First-principles data

Formula  Space group  System  Method  Oxygen-17 hyperfine interaction tensor eigenvalue closest to zero [MHz]  Oxygen-17 hyperfine interaction tensor eigenvalue with the middle absolute value [MHz]  Largest-magnitude principal value of the ¹⁷O hyperfine tensor [MHz]  Core contribution to the ¹⁷O Fermi contact term [MHz]
θ-Al2O3  C2/m  N on O's site next to a vacancy of Al, charge +3, spin 1/2, on the Al site with 4 O at a mean 1.77 Å and the O site with 3 Al at a mean 1.83 Å, about Cs symmetry, nucleus: O with 1 N at 1.34 Å and 3 Al at 2.15 to 2.17 Å, 1.34 Å from the atom with the most spin  hybrid DFT (HSE06)  -1.62  -5.96  -82.2  18.3
monoclinic O2Zr  -  pair made of Ta replacing Zr and Sc replacing Zr, charge +1, spin 1/2, about C1 symmetry, nucleus: O with 3 Zr at 2.06 to 2.16 Å, 2.75 Å from the atom with the most spin  hybrid DFT (HSE06)  0.31  0.50  -18.0  5.08
monoclinic HfO2  P2_1/c  pair made of Zr replacing Hf and Si replacing Hf, charge -1, spin 1/2, about C1 symmetry, nucleus: O with 1 Si at 1.67 Å and 2 Hf at 2.11 to 2.19 Å, 1.67 Å from the atom with the most spin  hybrid DFT (HSE06)  -54.5  -55.9  -81.2  5.45